Computed values

α-cristobalite SiO$_{2}$(101) surface with 4.9 single silanol groups per nm², band of the O-H stretch of hydrogen-bonded OH bonded to Si (one mode per cell) at the reacting site before the step O-MoCl3(OH)* + H2O → O-MoCl2(OH)2* + HCl (earlier: MoCl5 binds at O-H and loses Cl as HCl, then H2O replaces the grafted group's Cl with OH, releasing HCl), 1.6 nm² per periodic cell
functional: r2SCAN+rVV10
remark: not checked against measurements
IR band intensity per simulation cell (electric field along the surface normal): 120 km/mol

otherwise H-passivated (110) surface of Ge, band of the antisymmetric Ge-H stretch of GeH3 bonded to Ge (2 modes per cell) at the reacting site after the step GeH4(g) → GeH3* + H* (at two bonded surface atoms (bare Ge and bare Ge)), 1.4 nm² per periodic cell
functional: rev-vdW-DF2
remark: not checked against measurements; the product may have lower forms
IR band intensity per simulation cell (electric field along the surface normal): 0.7 km/mol

clean Ru(0001), band of the Mo-Cl stretch of Cl bonded to Mo and Ru (one mode per cell) at the reacting site before the step MoCl3* → MoCl2* + Cl* (earlier: MoCl5 dissociates at its bond to Cl, then the fragment gives Cl to the face), 1.0 nm² per periodic cell
functional: r2SCAN+rVV10
remark: not checked against measurements; other bonds also changed, which the equation doesn't show
IR band intensity per simulation cell (electric field along the surface normal): 2.4 km/mol

zincblende ZnS(110) surface with one H$_{2}$S adsorbed per surface Zn atom and 1/3 of the molecules dissociated to SH + H, band of the skeletal bend at Mo bonded to Cl, two O and S (one mode per cell) at the reacting site after the step S-H* + MoO2Cl2 → S-MoO2Cl* + HCl, 1.2 nm² per periodic cell
functional: DFT (PBEsol)
remark: not checked against measurements; the product may have lower forms; rough, from few k-points
absolute IR intensity A per cell (E ∥ surface, both directions summed): 1.5 km/mol

bare Rh(111), band of the rock of CH3 bonded to three Rh (2 modes per cell) at the reacting site after the step InMe3 → InMe2* + Me*, 1.0 nm² cell
functional: rev-vdW-DF2
remark: not checked against measurements; the product may have lower forms
IR band intensity per simulation cell (electric field along the surface normal): 0.0 km/mol

clean Ir(111), band of the symmetric Ir-N stretch of NH2 bonded to two Ir (2 modes per cell) at the reacting site after the step N2H4 → NH2* + NH2* (N2H4 dissociates at its N-N bond), 1.0 nm² per periodic cell
functional: rev-vdW-DF2
remark: not checked against measurements; the product may have lower forms
IR band intensity per simulation cell (electric field along the surface normal): 0.1 km/mol

hydroxylated monoclinic ZrO$_{2}$($\bar{1}$11) (bridging OH density 4.5 nm⁻²), band of the torsion of OH bonded to Zr (mixed with the bend of OH bonded to Hf and Zr; one mode per cell) at the reacting site after the step O-HfCl3* + H2O → O-HfCl2(OH)* + HCl (earlier: HfCl4 binds at O-H and loses Cl as HCl), 1.3 nm² per periodic cell
functional: rev-vdW-DF2
remark: not checked against measurements; the product may have lower forms
IR band intensity per simulation cell (electric field along the surface normal): 0.9 km/mol

β-Si$_{3}$N$_{4}$(0001) surface terminated with 6.0 OH and 6.0 NH per nm², band of the bend of OH bonded to Si (mixed with the Si-O stretch of OH bonded to Si; the lower in wavenumber of 2 such; one mode per cell) at the reacting site after the step O-H* + HfCl4 → O-HfCl3* + HCl, 1.5 nm² per periodic cell
functional: r2SCAN+rVV10
remark: not checked against measurements; the product may have lower forms
IR band intensity per simulation cell (electric field along the surface normal): 26 km/mol

GaAs(110) with OH and H coadsorbed one per site on all first-layer Ga and As atoms respectively, band of the torsion of OH bonded to Ga (mixed with the skeletal bend at Mo bonded to Cl and three O; the 3rd highest in wavenumber of 3 such; one mode per cell) at the reacting site after the step O-H* + MoO2Cl2 → O-MoO2Cl* + HCl, 1.4 nm² per periodic cell
functional: DFT (PBEsol)
remark: not checked against measurements; the product may have lower forms; less sure, as it couples to atoms that were held; rough, from few k-points
absolute IR intensity A per cell (E ∥ surface, both directions summed): 100 km/mol

otherwise Cl-passivated Si(001)-(2×1) surface, band of the Se-H stretch of weakly hydrogen-bonded SeH bonded to Si (one mode per cell) at the reacting site after the step H2Se(g) → SeH* + H* (at the two atoms of one dimer (bare Si and bare Si)), 2.4 nm² per periodic cell
functional: rev-vdW-DF2
remark: not checked against measurements; the product may have lower forms
IR band intensity per simulation cell (electric field along the surface normal): 0.1 km/mol

($\bar{1}$11) facet of monoclinic HfO$_{2}$ hydroxylated to 2.3 terminal and 2.3 bridging OH sites per nm², band of the antisymmetric Hf-O stretch of O bonded to three Hf and Ru (one mode per cell) at the reacting site after the step O-H* + Ru(EtCp)(dmpd) → O-Ru(EtCp)* + Hdmpd (dmpd = 2,4-dimethylpentadienyl), 1.3 nm² per periodic cell
functional: rev-vdW-DF2
remark: not checked against measurements; the product may have lower forms; less sure, as it couples to atoms that were held
IR band intensity per simulation cell (electric field along the surface normal): 5.5 km/mol

clean Mo(110), band of the rock of CH3 bonded to Mo and Si (the 3rd highest in wavenumber of 3 such; one mode per cell) at the reacting site before the step Cl* + SiMe3* → SiMe3Cl (earlier: SiMe3Cl dissociates at its bond to Cl), 1.1 nm² per periodic cell
functional: r2SCAN+rVV10
remark: not checked against measurements
IR band intensity per simulation cell (electric field along the surface normal): 0.0 km/mol

AlN(10$\bar{1}$0) with OH and H coadsorbed one per site on all first-layer Al and N atoms respectively, band of the bend of OH bonded to Al and Hf (the lower in wavenumber of 2 such; one mode per cell) at the reacting site after the step O-H* + Hf(NMe2)4 → O-Hf(NMe2)3* + HNMe2, 0.9 nm² per periodic cell
functional: rev-vdW-DF2
remark: not checked against measurements; the product may have lower forms; less sure, as it couples to atoms that were held
IR band intensity per simulation cell (electric field along the surface normal): 0.7 km/mol

hydroxyl-covered (0001) face of alpha-Al$_{2}$O$_{3}$ with 15.3 bridged OH groups/nm², band of the symmetric C-H stretch of CH2 bonded to two C (one mode per cell) at the reacting site after the step O-H* + Ru(EtCp)2 → O-Ru(EtCp)* + EtCpH, 1.4 nm² per periodic cell
functional: rev-vdW-DF2
remark: not checked against measurements; the product may have lower forms
IR band intensity per simulation cell (electric field along the surface normal): 2.3 km/mol

bare β-Ga2O3(010), band of the Mo-O stretch of O bonded to Mo (one mode per cell) at the reacting site after the step MoO2Cl2 → MoO2Cl* + Cl*, 1.4 nm² cell
functional: DFT (PBEsol)
remark: not checked against measurements; other bonds also changed, which the equation doesn't show; the product may have lower forms; rough, from few k-points
absolute IR intensity A per cell (E ∥ surface, both directions summed): 25 km/mol

amorphous InGaZnO4 with 6.9 OH per nm², band of the O-H stretch of weakly hydrogen-bonded OH bonded to Ga (one mode per cell) at the reacting site before the step O-H* + Si(OEt)4 → O-Si(OEt)3* + EtOH, 1.2 nm² cell
functional: rev-vdW-DF2
remark: not checked against measurements; one small patch, and a learned potential made the glass
IR band intensity per simulation cell (electric field along the surface normal): 5.6 km/mol

bare W(110), band of the rock of CH2 bonded to C and S (mixed with the rock of CH3 bonded to C; one mode per cell) at the reacting site after the step EtSH → SEt* + H* (EtSH dissociates at a bond to H), 1.1 nm² cell
functional: rev-vdW-DF2
remark: not checked against measurements; the product may have lower forms
IR band intensity per simulation cell (electric field along the surface normal): 0.0 km/mol

In$_{0.5}$Ga$_{0.5}$P(001)-2x2 covered with H, band of the antisymmetric C-H stretch of CH3 bonded to Zn (2 modes per cell) at the reacting site after the step Zn(CH3)2(g) + H* → ZnCH3* + CH4(g) (at a surface P atom; with one H on each dimer), 1.3 nm² per periodic cell
functional: r2SCAN+rVV10
remark: not checked against measurements; the product may have lower forms
IR band intensity per simulation cell (electric field along the surface normal): 1.4 km/mol